Calculations on Mn substituting for Cr in Ti2CrIr (P4/mmm) (12.5% Mn) with r2SCAN yield a density of states within about 0.4 eV of the Fermi level of 0.547 states/eV per atom, a spin polarisation near the Fermi level of -65.07 % and a largest spin moment on one atom of 1.618 μB.

With r2SCAN, we obtain for a CHfN2Zr2(110) slab (I4/mmm, #139) (11.4-Å-thick slab) a mean distance to the nearest neighbour of 2.238 Å, a distance between the film's outermost nuclei of 9.281 Å and a shortest distance between two atoms of 2.167 Å.

Calculations on a C2NZr6(001) slab (P4_2/mnm, #136) (10.0-Å-thick slab) with HISS (remark: doubtful: it includes the strain energy of another functional's geometry) yield a surface energy of 2.79 J/m2.

With r²SCAN-L, we obtain for neutral C_i in NbO-type molybdenum mononitride (in the molybdenum-rich limit, using a cell of 24 atoms) (remark: doubtful: it includes the strain energy of another functional's geometry) a defect formation energy of 0.25 eV.